Neutral interstitial carbon in Ga$_9$Sc$_2$Zr (No. 123) (48-atom host supercell, chemical potentials taken from the elemental phases) was studied in GGA-PBEsol, where its E$_{form}$ equals 2.00 eV.
A neutral sulfur-site vacancy (site 1 of 2) in K$_2$PdS$_2$ (No. 36) (30-atom host supercell, chemical potentials taken from the elemental phases) was studied in PET-MAD-S 1.6 (machine-learned potential), where its E$_{form}$ equals 2.94 eV.
Within GGA-PBEsol, a neutral oxygen-site vacancy in CaO$_4$Rh$_3$ (No. 223) (32-atom host supercell, chemical potentials taken from the elemental phases) is found to have an E$_{form}$ of 3.33 eV.
A neutral native strontium interstitial in CaSr$_{11}$ (No. 123) (supercell size: 24 atoms, chemical potential limit: Sr-rich) was studied in GGA-PBEsol, where its E$_{form}$ equals 2.20 eV.
Neutral interstitial hydrogen in Al$_4$BaGa$_3$ (No. 123) (32-atom host supercell, chemical potentials taken from the elemental phases) was studied in r²SCAN+SOC (remark: doubtful: it includes the strain energy of another functional's geometry), where its E$_{form}$ equals 0.61 eV.
Within HSE, a neutral Al-on-In antisite in In2Al2P3As (Cmm2) (32-atom cell, from the pure elements) (remark: doubtful: it includes the strain energy of another functional's geometry) is found to have an E$_{form}$ of -0.70 eV.
Within r²SCAN+SOC, a neutral copper-site vacancy in As$_2$Cu$_4$Sr (No. 136) (28-atom host supercell, chemical potentials taken from the elemental phases) (remark: doubtful: it includes the strain energy of another functional's geometry) is found to have an E$_{form}$ of 0.43 eV.
A neutral Ir vacancy (site 2 of 3) in Ir3Rh (C2/m) (32-atom cell, Ir-rich) was studied in PET-OMAD-S (machine-learned potential), where its E$_{form}$ equals 1.79 eV.